{"compound": "fourfold F beside Sn in polar HfO2 at Δμ(O) = −2 eV", "method": "VASP (PBEsol, Makov-Payne)", "depth of the first electron [eV]": 1.28, "relaxation energy of the first electron [eV]": 1.11, "optical depth of the first electron [eV]": 2.39}